compound; system; method; remark; result
one V atom on a free-standing pristine MoSe2 monolayer with the trigonal prismatic 1H structure; TS for passing through the sheet; r2SCAN+rVV10; the top is a crossing of two electronic states; distortion energy of the sheet 4.09 eV
one Re atom on free-standing pristine monolayer GaS; at the transition state for passing through; r2SCAN+rVV10; the highest hop lies on one face, not in the crossing; distortion energy of the sheet 0.07 eV
one B atom on free-standing pristine hexagonal bilayer SiO2; at the transition state for passing through; r2SCAN+rVV10; -; "strain energy of the sheet 0.05 eV; net spin moment 1 μ_B"
isolated Y atom on free-standing monolayer 1H-MoS2 with one ring bounded by three vacant S columns; TS for passing through the sheet; r2SCAN+rVV10; -; distortion energy of the sheet 2.43 eV
one Cr atom on a free-standing pristine MoSe2 monolayer with the trigonal prismatic 1H structure; TS for passing through the sheet; r2SCAN+rVV10; -; distortion energy of the sheet 4.35 eV
one Au atom on free-standing pristine monolayer 1T-TiS2; at the transition state for passing through; r2SCAN+rVV10; -; distortion energy of the sheet 3.41 eV
one W atom on free-standing monolayer 1H-MoS2 with two S vacancies, one in each face and as close as they can be; at the transition state for passing through; r2SCAN+rVV10; -; distortion energy of the sheet 4.12 eV
one Pt atom on free-standing monolayer 1H-WSe2 with one Se vacancy in the upper face; at the transition state for passing through; r2SCAN+rVV10; -; distortion energy of the sheet 5.35 eV
one Au atom on free-standing pristine monolayer GaS; at the transition state for passing through; r2SCAN+rVV10; -; distortion energy of the sheet 3.67 eV
one Y atom on free-standing graphene with a four-atom hole (one C and its three neighbours) whose 6 rim atoms each carry one H; at the transition state for passing through; r2SCAN+rVV10; -; distortion energy of the sheet 1.25 eV
single Ru atom on Te-deficient freestanding monolayer 1H-MoTe2, one Te atom removed from the top surface; TS for passing through the sheet; r2SCAN+rVV10; -; distortion energy of the sheet 2.12 eV
one Hf atom on free-standing monolayer 1H-TaS2 with one S vacancy in the upper face; at the transition state for passing through; rev-vdW-DF2; -; distortion energy of the sheet 4.91 eV
one Sb atom on free-standing pristine monolayer 1H-MoSe2; at the transition state for passing through; r2SCAN+rVV10; -; distortion energy of the sheet 7.40 eV
Rh single atom on pristine 1T-phase SnS2 monolayer, free-standing; TS for passing through the sheet; r2SCAN+rVV10; -; distortion energy of the sheet 4.60 eV
one Fe atom on a free-standing pristine TaS2 monolayer with the trigonal prismatic 1H structure; TS for passing through the sheet; rev-vdW-DF2; -; distortion energy of the sheet 3.14 eV
one Hf atom on a free-standing pristine WSe2 monolayer with the trigonal prismatic 1H structure; TS for passing through the sheet; r2SCAN+rVV10; the highest hop lies on one face, not in the crossing; distortion energy of the sheet 1.07 eV